First-principles data

Calculations on the (13-1) surface of TiV11Ga3Si [Cm] with GGA-PBEsol yield a surface energy γ of 2.52 J m⁻².